CsCdPuCl6 in Imma; r2SCAN+U; μ_0M_s 0.17 T
V2Co3Ni3 in Pmmm; r2SCAN; μ_0M_s 0.10 T; spin polarisation P(E_F) -91 %
GaMnCu2Se4 in I-42m, No. 121; r2SCAN; μ_0M_s 0.26 T; spin polarisation P(E_F) 100 %
Al9Rh8Ti13 in R3m, No. 160; r2SCAN; μ_0M_s 0.010 T; spin polarisation P(E_F) 5 %
YRu3Ga2 in P6/mmm; r2SCAN; μ_0M_s 0.28 T; spin polarisation P(E_F) -9 %
VU2Rb2Se6 in C2/m, No. 12; r2SCAN+rVV10; μ_0M_s 0.24 T; spin polarisation P(E_F) 100 %
LaCo2Sb2 in P4/nmm; r2SCAN; μ_0M_s 0.11 T; spin polarisation P(E_F) -11 %
GaCo3Fe2 in P-3m1, No. 164; r2SCAN; μ_0M_s 1.70 T; spin polarisation P(E_F) 68 %
EuFrI3 in Cmcm, No. 63; r2SCAN+rVV10; μ_0M_s 0.35 T
BiBa4Se2 in I4_1/amd, No. 141; r2SCAN+rVV10; μ_0M_s 0.036 T; spin polarisation P(E_F) 61 %
Ti3SeBr4Cl3 in P3; r2SCAN+U+rVV10; μ_0M_s 0.12 T
ZrCr2CP in Cmcm; r2SCAN; μ_0M_s 0.13 T; spin polarisation P(E_F) -5 %
CuCoMnTe3 in P21/m; r2SCAN+rVV10; μ_0M_s 0.14 T; spin polarisation P(E_F) 30 %
Ga5NiGd3 in P-62m, No. 189; r2SCAN; μ_0M_s 0.47 T; spin polarisation P(E_F) 5 %
MgNbMoO6 in P42nm; r2SCAN+U; μ_0M_s 0.12 T
HfNi15Zn4 in P4/mmm; r2SCAN; μ_0M_s 0.30 T; spin polarisation P(E_F) -64 %
OsLa7Br12 in R-3, No. 148; r2SCAN+rVV10; μ_0M_s 0.017 T
AgCeI4 in P2/m, No. 10; r2SCAN+rVV10; μ_0M_s 0.050 T
Tl2AgPdCl6 in I4/m; r2SCAN+rVV10; μ_0M_s 0.036 T; spin polarisation P(E_F) 21 %
Ag2CuGaF6 in P21/c; r2SCAN; μ_0M_s 0.012 T; spin polarisation P(E_F) -87 %
BiSr4AsN in Cmcm, No. 63; r2SCAN+rVV10; μ_0M_s 0.023 T; spin polarisation P(E_F) -25 %
Cr2NiSrO8 in R-3, No. 148; r2SCAN+U; μ_0M_s 0.16 T
CeNaF4 in I4_1/amd, No. 141; r2SCAN+U; μ_0M_s 0.13 T
Ni9CoFe2 in P4/mmm, No. 123; r2SCAN; μ_0M_s 1.33 T; spin polarisation P(E_F) -62 %